Simulation summary

Q: What does PBE0@PBE give for monoclinic SnGe2SiO8 [C2/m]?
A: The calculated bandgap is 4.87 eV.

Q: What does RPBE give for Mn2CoNi [P2/m]?
A: The calculated bandgap is 0.00 eV.

Task: estimate the r²SCAN result for NiAs-type chromium monotelluride (spin-polarized, FM).
Answer: calculated bandgap 0.00 eV
In experiments on CrTe (B8_1 (NiAs type), P63/mmc), the band gap is 0 eV (metallic, no gap).

Task: estimate the GGA-PBEsol result for orthorhombic Sc3AlN4 [Cmmm] ((001) in-plane biaxial strain of +0.8%).
Answer: atomic volume 10.7 Å³ per atom